| compound | symmetry | functional | result |
|---|---|---|---|
| cubic CsAlO₂ | Fd-3m, no. 227 | r²SCAN | net magnetic moment 0.00 μB/atom |
| tetragonal LiPdCu₆ | I4/mmm, no. 139 | r²SCAN | volume 11.9 Å³/atom |
| orthorhombic KNaAg₂Cl₄ | Pmmm, no. 47 | r²SCAN | formation energy -1.37 eV/atom |
| orthorhombic Na₂RuONCl₅ | Pmn2₁, no. 31 | r2SCANh | volume 22.4 Å³/atom |
| hexagonal CsNbS₂ | P6₃/mmc, no. 194 | HSE06 | calculated least direct gap 1.30 eV |
| Ir3In3Pb4 | Im-3m | a learned potential, quasi-harmonic to first order, on a structure that the potential relaxed and DFT didn't | mean linear thermal expansion at 300 K by a learned potential 11.2 10⁻⁶/K; mean linear thermal expansion from 300 to 1000 K by a learned potential 11.4 10⁻⁶/K; mean Grüneisen parameter at 300 K by a learned potential 1.99; thermal pressure coefficient at 300 K by a learned potential 3.68 MPa/K; thermal expansion along a at 300 K by a learned potential 11.2 10⁻⁶/K; thermal expansion along b at 300 K by a learned potential 11.2 10⁻⁶/K |
| hexagonal Lu₃Si₅ | P-62m, no. 189 | r²SCAN | net magnetic moment 0.00 μB/atom |
| calcite-type CdCO₃ | - | r²SCAN | net magnetic moment 0.00 μB/atom |